Measurements on SiSe2 (phase not stated) find a band gap of 2.4 eV. Within GW (G₀W₀@PBE), orthorhombic SiSe2 (Ibam) is found to have a computed band-gap energy of 3.2 eV. Pt4S2SeTe5 (P3m1) was studied in rev-vdW-DF2, where its computed band-gap energy equals 0.0 eV. Within GGA-PBE, KCl (F$\bar{4}$3m) is found to have an E − E$_{rocksalt}$ of 94.96 meV atom⁻¹. ScInSi$_{2}$O$_{7}$ (C2/c) was studied in GGA-PBEsol (remark: doubtful), where its harmonic average of the effective mass of holes over crystal directions equals 2.641 m₀. InGaAlP$_{3}$ (Cm) (ε_[010] = -1.5%, uniaxial) was studied in SevenNet-0 (machine-learned potential), where its energy relative to the unstrained structure equals 1.329 meV atom⁻¹ and its applied uniaxial stress (σ > 0 for tension) equals -1.258 GPa. Within vdW-DF-cx, Au$_{2}$BiAlO$_{4}$ (P$\bar{3}$m1) (remark: doubtful: it includes the strain energy of another functional's geometry) is found to have a ΔH$_{f}$ of -1.2 eV atom⁻¹. Within GGA-PBEsol, Hg2STe (P3m1) is found to have an elastic tensor component C$_{44}$ of 11.84 GPa, a ν$_{H}$ of 0.369, an aggregate compressional wave velocity V$_{P}$ of 2.909 km s⁻¹, a transverse acoustic velocity v$_{T}$ in polycrystalline form of 1.327 km s⁻¹ and an elastic Debye temperature θ$_{D}$ of 143.5 K. Within GGA-PBE, L12 Ni$_{3}$Fe (ε_[001] = +0.5%, uniaxial) is found to have a computed band-gap energy of 0.0 eV. Within GGA-PBEsol, Ru$_{3}$Cu$_{2}$NiAl$_{6}$ (Cmmm) (ε_[010] = -3.6%, uniaxial) is found to have a volume per atom of 13 A^3/atom. Cu$_{2}$TeSe (P$\bar{6}$m2) ((0001) biaxial strain, ε = -3%) was studied in revPBE (remark: without LO-TO splitting), where its highest phonon wavenumber at q = 0 (without LO–TO splitting) equals 155 cm-1. InGaTe2 (I4/mcm) (+3.6% biaxial strain in the (001) plane) was studied in GGA-PBE (remark: without LO-TO splitting), where its highest phonon wavenumber at q = 0 (without LO–TO splitting) equals 213 cm-1. Within SevenNet-l3i5 (machine-learned potential), CdSnO$_{3}$ (Pnma) is found to have a volume per atom of 13 A^3/atom. Within r²SCAN, cubic Rb$_{3}$Bi (ε_[110] = -0.8%, uniaxial) is found to have an energy relative to the unstrained structure of 0.138 meV atom⁻¹ and an applied uniaxial stress (σ > 0 for tension) of -0.112 GPa. Within GGA-PBE, GeSiO$_{4}$ (P$\bar{3}$m1) is found to have a ΔH$_{f}$ of -2.1 eV atom⁻¹. MgAl$_{2}$CGe (P3m1) (at 1.5 gigapascals) was studied in r²SCAN, where its volume change equals -1.664 %. Measurements on unstrained MnSe2 (cubic, Pa-3) find an ordered moment of 5 μB (for Mn, 4.2 K). MnSe2 (Pa-3) (+3% biaxial strain in the (001) plane) was studied in GGA-PBE (remark: not the ground state), where its DOS near E$_{F}$ (about ±0.4 eV) equals 0.697 states/eV per atom, its spin polarisation of the electronic states near the Fermi level equals -72.43 % and its maximum local spin moment equals 1.215 μ_B. Within WC, WMoN$_{2}$ (P$\bar{3}$m1) ((10$\bar{1}$0) biaxial strain, ε = +0.8%) is found to have a DOS near E$_{F}$ (about ±0.2 eV) of 0.450 states/eV per atom, an avg. Fermi velocity v$_{F}$ of 7.290 10⁵ m/s, an energy relative to the unstrained structure of 3.275 meV atom⁻¹ and a ⟨σ$_{∥}$⟩ (tension positive) of 6.430 GPa. A sheet of NbSe$_{2}$ (uniaxially strained by +1% along a shortest lattice vector) was studied in GGA-PBE, where its average nearest-neighbour interatomic distance equals 2.614 angstrom, its thickness d from the bottommost to the topmost atom equals 3.332 angstrom, its minimum distance from Se to its nearest neighbors equals 2.614 angstrom, its maximum first-shell bond length around selenium equals 2.618 angstrom and its resulting in-plane strain in the transverse direction equals -0.182 %. Within GGA-PBE, ZrTaC$_{2}$ (Imma) is found to have a DOS near E$_{F}$ (about ±0.4 eV) of 0.271 states/eV per atom. ZnSnO$_{2}$ (P4mm) was studied in PBE+D3 (remark: doubtful: the cell is unstable against strain in DFT), where its elastic tensor component C$_{44}$ equals 0.31 GPa and its ν$_{H}$ equals 0.385. Within SevenNet-0 (machine-learned potential), CoNiTe2 (P-3m1) is found to have a volume per atom of 18 A^3/atom. When ZnSiP2 (I-42d) is measured, the smallest direct gap is 3.03 eV (80 K, thermoreflection). chalcopyrite-type ZnSiP$_{2}$ was studied in PBE0@PBE, where its computed smallest direct gap equals 2.600 eV. Within TASK, ScAlO$_{3}$ (R3c) (+3% (0001) biaxial strain, out-of-plane dimension fixed) is found to have a computed smallest direct gap of 5.767 eV. Within CHGNet 0.3.0+D3(BJ) (machine-learned potential), Bi$_{2}$Te$_{3}$ (R$\bar{3}$m) ((0001) biaxial strain, ε = +1%) is found to have an energy relative to the unstrained structure of 0.446 meV atom⁻¹ and a ⟨σ$_{∥}$⟩ (tension positive) of 0.194 GPa.